DFT results

r2SCAN+D4 run on MgAgZn (space group P-6m2), Zn-site Cd, sublattice concentration 1/12 (remark: doubtful: it includes the strain energy of another functional's geometry) finished: substitution energy = 0.11 eV
DFT-r2SCAN run on PdIn2(100) surface (space group I4/mcm), film 13.1 angstroms in thickness finished: mean distance to the nearest neighbour = 2.754 Å, distance between the film's outermost nuclei = 11.72 Å, shortest distance between two atoms = 2.720 Å